Computed values

cobalt (P6_3/mmc), (0001) cleavage with V replacing Co atoms at the fracture plane, 1 V per 4 primitive in-plane unit cells (planar density 4.78 × 10¹⁴ cm⁻²), electrically neutral cell, fracture plane between layers initially 1.98 Å apart by r2SCAN on rescaled PBEsol geometries (remark: not checked against measurements) -> relative shift of the maximum traction from the pure-crystal value, estimated at the opening of maximum traction in PBEsol -3.9 %